TiVF6 (R-3, no. 148) was studied in r2SCAN+rVV10, where its largest atomic magnetic moment equals 1.98 μ_B, its μ_0M_s equals 0.34 T and its min(E_non-FM) − EFM equals 22 meV per magnetic atom.